* CsRbCdZrO4 in I-4, #82: r²SCAN+D3(BJ) (remark: doubtful: the cell and its end members may not have kept one structure) mixing enthalpy with respect to I-4 Rb2CdZrO4 and I-4 Cs2CdZrO4 15.58 meV atom⁻¹